Compound	Symmetry	Case	Functional	Remark	net magnetization [Bohr magnetons per atom]
GdCu₄Ga	F4̄3m	-	BEEF-vdW	-	1.2
MoW5Fe2S8	P1	-	hybrid DFT (HSE06)	-	0.5
Fe3Ir8	-	(100) film, about 8 Å thick ({510} on the underlying cubic axes), with Rh for the outermost Ir	hybrid DFT (HSE06)	-	1.1
Li₂MgCoF₆	R3	-	DFT (r2SCAN)	-	0.3
Na₃CoO₂(100) surface	P4₂/mnm	13.9-Å-thick slab	DFT-PBEsol	-	0.3
RuNi₂Pt₂Pd	I4̄m2	-	DFT (r2SCAN)	-	0.4
CrPd₃Cu₃	-	(0001) film, about 11 Å thick, orientation given in the ordered crystal's axes, with vanadium in place of the outermost chromium	hybrid DFT (HSE06)	-	0.5
Mn₃Co₇	P4/mmm	-	DFT-PBEsol	not the ground state; doubtful	0.4
TlAgMnSnBr₆	R3	-	DFT-PBEsol	-	0.5
NiTaO4	I41md	-	SOGGA	-	0.2
Zr2TaFe	P4mm	(110) surface, 10.9 Å film	hybrid DFT (HSE06)	-	0.2
Mn₄Co₃CuZn₈	Fmmm	-	DFT-PBEsol	-	1.0
CoNi₂Cu₂	C2	-	SOGGA	-	0.5
LaSnO	-	(100) film, about 10 Å thick, orientation given in the ordered crystal's axes, with gadolinium in place of the outermost lanthanum	DFT-PBEsol	-	0.9
Ru₂CoAl₃(101) surface	P4/mmm	8.4-Å-thick slab	DFT-PBEsol	-	0.1
La2CrAl3	P63/mmc	(10-10) surface, 14.8 Å film	r²SCAN+rVV10	-	0.5